When gaseous Mo(OMe)⁻ (quintet, anion of: methoxomolybdenum) is calculated with ωB97X-D3(BJ), the stockholder (Hirshfeld) charge on Mo is -0.55 e, the Hirshfeld (stockholder) charge of coordinated methoxide is -0.45 e, the Hirshfeld Nα − Nβ for the Mo atom is 3.87 and the Hirshfeld ρ_spin(OCH₃) is 0.14.
We ran HSE06 on interstitial H in amorphous In-Ga-Zn oxide (In:Ga:Zn = 1:1:2) (mean over 3 sites with 1 In + 1 Ga around the site) (remark: a learned potential made the glass; not checked against measurements; in r2SCAN it would probably ionise first at some sites) and found that its minimum one-step diffusion barrier for H hopping between metal neighbors in the -1 charge state is 0.62 eV.
We ran r2SCAN on boron incorporated on the aluminum sublattice in aluminum nitride (total magnetic moment 1 μB for q = +1 and 0 μB for q = 0) and found that its ΔQ in the one-dimensional configuration coordinate diagram (+1/0) is 2.99 amu^½ Å and its largest single-atom relaxation between charge states +1 and 0 is 0.50 angstrom.
We ran HSE06 on carbon incorporated on the hafnium sublattice in ferroelectric orthorhombic hafnium oxide and found that its shortest C–O separation, defect charge +4 is 1.24 angstrom, its displacement of C from the lattice site in charge state +4 is 1.14 angstrom, its shortest C–O separation, defect charge +3 is 1.26 angstrom, its displacement of C from the lattice site in charge state +3 is 1.28 angstrom, its shortest C–O separation, defect charge +2 is 1.27 angstrom and its displacement of C from the lattice site in charge state +2 is 1.28 angstrom.
When Ti on Ga's site in ZnInGaO4 (space group R3m) (ordered model, charge +1, no free-carrier scattering, 1e20 defects/cm³) is calculated with r2SCAN + T-matrix and Boltzmann transport (remark: this method missed its lab check on dopants that give free carriers; the defect's scattering is probably a little low; the real, disordered material conducts heat much less well), the mean phonon-defect scattering rate at 0.5 THz (force-constant perturbation only) is 0.0038 ns⁻¹, the mean phonon-defect scattering rate at 1 THz (force-constant perturbation only) is 0.055 ns⁻¹, the mean phonon-defect scattering rate at 1.5 THz (force-constant perturbation only) is 0.26 ns⁻¹, the mean phonon-defect scattering rate at 2 THz (force-constant perturbation only) is 0.88 ns⁻¹, the mean phonon-defect scattering rate at 3 THz (force-constant perturbation only) is 25 ns⁻¹ and the mean phonon-defect scattering rate at 4 THz (force-constant perturbation only) is 17 ns⁻¹.
When the gas-phase dissociative electron attachment e⁻ + BMeEt → BMe + C2H5⁻ is calculated with B2GP-PLYP-D3(BJ)//ωB97X-D3(BJ) (remark: not checked against measurements), the minimum energy thermochemically required for the reaction at 0 K is 3.43 eV.
When S substituting for Mo at the (114)[1-10] symmetric tilt grain boundary in C11b MoSi2 (substituting on the most open Mo site, one solute atom per 0.81 nm²) is calculated with r2SCAN (remark: not checked against measurements; the solute relaxes over 1 Å off that site), the energy of the segregated solute minus that of the solute on a substitutional site in bulk MoSi2 is -2.36 eV.
When Y2Ir3Ge5 (space group Ibam) (r2SCAN structure, axes c < a < b) is calculated with r2SCAN with spin–orbit coupling, the (ρ₀λ)_a, constant mean free path is 35.6 ×10⁻¹⁶ Ω m², the ρ₀λ product along b (constant mean free path approximation) is 37.0 ×10⁻¹⁶ Ω m², the ρλ along the c axis at constant λ is 38.9 ×10⁻¹⁶ Ω m² and the ρ·λ (constant-MFP model, with ρ taken as 3/Tr σ) is 37.1 ×10⁻¹⁶ Ω m².
When wurtzite AlN with B on 16.7% of the cation sites ((0001) film at 0% biaxial strain, one quasi-random Al40B8N48 cell, lowest unconstrained path found for polarization reversal in 48 formula units) is calculated with HSE06 on r2SCAN+rVV10 geometries, the calculated band gap (at the transition state) is 5.39 eV.
We ran ωB97M-V//ωB97X-D3(BJ) on the reaction SbBr2(g) + e⁻ → SbBr⁻(g) + Br(g) (remark: not checked against measurements) and found that its minimum energy thermochemically required for the reaction at 0 K is 0.97 eV.
When interstitial oxygen in low quartz (silica) (-1 charge state, S = 1/2, symmetry close to C1) is calculated with PBEsol on HSE06 geometries, the N↑ − N↓ summed over all O atoms is 1.01 electrons and the N↑ − N↓ summed over all Si atoms is -0.01 electrons.
When an Al atom (bonded to 4 O at 1.75 to 1.81 Å; 2.1 Å from the defect's centre; 2.0 Å into the amorphous Al2O3 from the interface) at an O vacancy (charge +2; 1.2 Å into the amorphous Al2O3 from the interface) in a stack of amorphous-Al2O3/bixbyite-In2O3(001) stack is calculated with PBEsol ΔSCF on HSE06 geometries (remark: atoms' shifts narrowly missed their lab check; one small model of the interface; the frozen core made Al's shifts 12% off in test molecules), the final-state term of ΔEB(Al 2p) relative to the same atom in the defect-free model is 0.04 eV.
We ran ωB97X-D3(BJ) on gaseous GaCl3(NCMe)⁺ (doublet, cation of: (acetonitrile)trichlorogallium) and found that its max. Hirshfeld spin on any one Cl atom is 0.50 and its Hirshfeld spin population on the acetonitrile ligand is 0.00.
We ran RPBE//r2SCAN+rVV10 on the etch step *Ru + *Cl → RuCl(g) (the Ru is an adatom, and takes Cl from the terrace) on Ru(0001) with a terrace Cl density of 1.0 per nm² (1.01 nm^2 surface supercell) (remark: not checked against measurements; the open-shell product is less sure) and found that its highest overall barrier between any state and a later state, with the desorption step counted is 4.42 eV.
We ran ωB97M-V//r2SCAN+rVV10 on SnCl4 adsorbed on amorphous Al2O3 with 7.2 OH per nm² (1.11 nm² cell) (remark: not checked against measurements; one patch of a glass that a learned potential made; the slab has a lower form) and found that its E_ads of the molecule (negative = bound) is -1.64 eV.
When Cu grain-boundary self-diffusion along the Σ9(114)[1-10] symmetric tilt boundary of fcc Cu is calculated with r2SCAN (remark: this method missed its lab check), the V_Cu migration barrier along [1-10] is 0.28 eV, the V_Cu migration barrier along [22-1] is 0.60 eV, the Em^SIA along [1-10] for Cu is 0.34 eV and the Em^SIA along [22-1] for Cu is 0.48 eV.
When Ga_As substitutional defect at a 30° Shockley partial with As core in cubic gallium arsenide (space group F-43m, No. 216) (Burgers vector 1/6⟨112⟩, line along ⟨110⟩, glide plane (111), core structure: glide set, with its core atoms paired along the line, one defect per 16.0 Å of line) is calculated with r2SCAN (remark: this method missed its lab check in Si; includes the potential of a charged line, which depends on the cell), the binding energy to the dislocation (positive = attractive) at a Fermi level 0.1 eV above the VBM is 1.25 eV and the binding energy to the dislocation (positive = attractive) at a Fermi level 0.65 eV above the VBM is 1.21 eV.
We ran harmonic transition-state theory on rev-vdW-DF2 on the reaction IrCl* + H* → Ir* + HCl* on Al/Ir-terminated IrAl(110) (remark: this method missed its lab check on barriers) and found that its log10(kf/s⁻¹) at 200 °C, per site at unit coverages is -8.3, its log10(kf/s⁻¹) at 300 °C, per site at unit coverages is -4.5, its log10(kf/s⁻¹) at 400 °C, per site at unit coverages is -1.8 and its log10 of the reverse rate coefficient in s⁻¹ per surface site at 300 °C, for unit coverages of the reacting species is 11.7.
We ran transition-state theory on rev-vdW-DF2//r2SCAN+rVV10 on Mo(CO)6 adsorbed on a full inhibitor layer of trimethoxy(propyl)silane (bound by Si(nPr)(OMe)3 → SiC5H13O2* + CH2O* + ½ H2; 2.0 per nm²) on clean W(110) (simulation cell cross-section 1.48 nm²) (remark: not checked against measurements; with estimated vibrations) and found that its activation energy for molecular desorption from the Arrhenius equation at 250 °C is 0.44 eV, its decadic logarithm of the molecular desorption rate constant in s⁻¹ at 150 °C is 11.1, its decadic logarithm of the molecular desorption rate constant in s⁻¹ at 250 °C is 12.2 and its decadic logarithm of the molecular desorption rate constant in s⁻¹ at 350 °C is 12.8.
When the etch step (*Si)(*SiH)2SiH + CF2(g) → (*SiH)2SiH-CF2-*Si (CF2 inserting into the Si-Si back bond) on Si(110) with a monolayer of H (one on each outermost Si atom) (supercell cross-section 1.25 nm²) is calculated with transition-state theory on HSE06-D3(BJ)//r2SCAN+rVV10 (remark: r2SCAN+rVV10 missed its lab check on barriers), the log₁₀[r(1 Torr, 25 °C)/s⁻¹] for reaction from the gas phase (r per free site) is -23.5, the log₁₀[r(1 Torr, 250 °C)/s⁻¹] for reaction from the gas phase (r per free site) is -12.9, the log₁₀[r(1 Torr, 600 °C)/s⁻¹] for reaction from the gas phase (r per free site) is -7.2 and the base-10 logarithm of the first-order rate constant in s⁻¹ for reaction of the adsorbed reactant at 25 °C is -15.5.
We ran r2SCAN-D4//ωB97X-D3(BJ) on the gas-phase dissociative ionization e⁻ + MoCpH(CO)2 → MoH(CO)2⁺ + Cp + 2 e⁻ (remark: not checked against measurements; a ground state's spin is unsure) and found that its minimum energy thermochemically required for the reaction at 0 K is 11.74 eV.
We ran rev-vdW-DF2 with HSE06 band edges on F on O's site in tetragonal PbTiO3 (space group P4mm) (on the 1b site with 1 Ti neighbours at a mean 1.76 Å, with the pure elements as reservoirs) (remark: not checked against measurements) and found that its midgap formation energy is -0.81 eV and its favored charge state for the Fermi level at the gap center is 1 e.
We ran TASK on r2SCAN geometries on lead-doped SnO2 (space group P42/mnm) with 6.25% of the tin substituted (1.7×10²¹ dopant atoms/cm³) (periodically doped with neutral impurities, r2SCAN cell parameters from before doping, excluding SOC) (remark: not checked against measurements) and found that its EV(doped) − EV(undoped) with the host cores aligned is -0.020 eV, its remaining spectral weight at the top of the valence band is 99 %, its Pb character of the VBM is 0.0 %, its CBM shift upon doping, with host-core alignment is -0.276 eV, its spectral weight PKm(k) of the conduction band edge state is 91 % and its Pb character at the bottom of the conduction band is 14 %.
We ran HSE06 ΔSCF on r2SCAN geometries on a Ga atom (neighbours O at 1.88, 1.88, 1.88 and 1.89 Å; nearest metal Ga at 3.12 Å) in amorphous Ga-Zn mixed oxide with a molar Ga-to-Zn ratio of 1:1 (non-defective cell, melt-quench realization 1) (remark: not checked against measurements; a learned potential made the glass) and found that its ΔEB(Ga 2p) with respect to the pristine-film Ga average is 0.33 eV.
When the recoil ejection of GeH from the surface of H/Ge(111) with one H atop every surface Ge atom (7.214 eV of recoil energy imparted along the outward normal to the entire GeH moiety, attached via 3 Ge–Ge bonds with its Ge lying 1.55 Å beneath the topmost atom, 1.25 nm² simulation cell, 0 K, single run) is calculated with r2SCAN molecular dynamics, the m(GeH) within the atomic spheres at t = 167.96 fs is 0.35 Bohr magnetons.
We ran r2SCAN+rVV10 on the reaction AsH3(g) → AsH2* + H* (dissociative adsorption) at neighbouring atoms of two dimers in one row (bare Ge and bare Ge) on adsorbate-free Si(001)-(2×1) (periodic surface cell, 2.36 nm²) (remark: a state with two lone dangling bonds may have a lower, spin-polarized form) and found that its ΔE_ZPE of the product state, referenced to the separated reactants is 0.05 eV.
We ran HISS + transition-state theory with a kT/h prefactor on a regular O atom near the interface of HfO2/SiO2 on Si(001) (1.0 Å into the amorphous SiO2 from interface 1, the upper (001) face of Si against SiO2, total charge +1, reaction: H in a bond of the channel → H on the interface's O) (remark: one path at one site in one model; the reactants have a lower arrangement; not checked against measurements) and found that its lg(kf/s⁻¹), ZPE-corrected, at 125 °C is -4.7 and its lg(kf/s⁻¹), ZPE-corrected, at 400 °C is 2.7.
When silicon incorporated on the boron sublattice in zinc-blende boron nitride (charge state +1, free-carrier scattering neglected, defect concentration 1 × 10²⁰ cm⁻³) is calculated with PBEsol (partly with r2SCAN force constants) + T-matrix and Boltzmann transport (remark: the same calculation in r2SCAN missed its lab check on dopants that give free carriers; the defect's scattering is probably a little low), the κL (300 K, defect IFC perturbation only) is 726 W/mK.
When the reaction N-H* + AlMe3 → N-AlMe2* + CH4 (AlMe3 = trimethylaluminium) on amorphous Si3N4, surface groups: 4.3 NH2/nm² + 4.3 NH/nm² (cell footprint 1.16 nm², gas pressure set to 10 Pa) is calculated with transition-state theory on HSE06-D3(BJ)//r2SCAN+rVV10 (remark: r2SCAN+rVV10 missed its lab check on sticking probabilities; its edge-sharing tetrahedra may be unusually reactive; one patch of a glass that a learned potential made; the slab has a lower form), the Arrhenius Ea of the reaction from the adsorbed state at 250 °C is 0.99 eV, the decadic logarithm of the rate coefficient in s⁻¹ for reaction out of the adsorbed state at 250 °C is 3.0, the log10 kr (reverse reaction, kr in s⁻¹) at 250 °C is 1.5 and the log10 of the fraction of impinging molecules that react at 250 °C is -0.2.
When the aqueous half-reaction [CrOF4(OH)]⁻ + 3 H⁺ + 3 e⁻ ⇌ [CrF4(H2O)2]⁻ is calculated with ωB97M-V/C-PCM//B3LYP-D4 with no outer waters (remark: the same calculation in ωB97M-V/SMD missed its lab check), the standard redox potential (vs. SHE) is 2.30 V.
When orthorhombic Al2NiSc (space group Cmcm, No. 63) is calculated with PBEsol (remark: not checked against measurements), the Sharvin conductance per unit area through the (111) plane is 0.528 ×10¹⁵ S/m² and the direction-averaged specific Sharvin conductance is 0.477 ×10¹⁵ S/m².
We ran binary-encounter-Bethe (BEB) theory on Hartree-Fock orbitals with an ωB97M-V threshold on gaseous ZrCl3(acac) (name: (acetylacetonato)trichlorozirconium) (remark: not checked against measurements; Hartree-Fock's electronic state may differ from DFT's) and found that its total ionisation cross section σ_ion for 10 eV electrons is 0.0357 Å², its total ionisation cross section σ_ion for 12 eV electrons is 0.372 Å², its total ionisation cross section σ_ion for 15 eV electrons is 2.68 Å², its total ionisation cross section σ_ion for 20 eV electrons is 8.08 Å², its total ionisation cross section σ_ion for 30 eV electrons is 16.2 Å² and its total ionisation cross section σ_ion for 50 eV electrons is 23.5 Å².